## hexagonal LaPO₄, T/K = 300
r2SCAN results
50% thermal conductivity accumulation frequency: 53 cm⁻¹
90% thermal conductivity accumulation frequency: 157 cm⁻¹

## YIn(PO₄)₂ (#119), T/K = 300
r2SCAN results
50% thermal conductivity accumulation frequency: 84 cm⁻¹
90% thermal conductivity accumulation frequency: 201 cm⁻¹

## SrCaCrF₇ (#62), T/K = 300
r2SCAN+U results
50% thermal conductivity accumulation frequency: 57 cm⁻¹
90% thermal conductivity accumulation frequency: 273 cm⁻¹

## Ba₃NbAs₃O (#62), T/K = 300
r2SCAN+rVV10 results
50% thermal conductivity accumulation frequency: 34 cm⁻¹
90% thermal conductivity accumulation frequency: 78 cm⁻¹